Calculated properties

crystal & space group & functional & plasma energy ħω_p [eV] & v$_{F}$,rms [×10⁵ m/s] & ρλ [×10⁻¹⁶ Ω m²] & ω$_{p}$,min [eV] & largest principal value of ω$_{p}$ [eV] & resistivity × MFP along the best axis [×10⁻¹⁶ Ω m²] \\
\hline
AgAu$_{6}$Sn$_{2}$ & C2/m, monoclinic & r2SCAN & 5.80 & 9.07 & 14.1 & 4.91 & 6.70 & 10.6 \\
PtCrO2 & R-3m & r2SCAN+U & 4.46 & 9.71 & 24.5 & 0.46 & 5.45 & 16.4 \\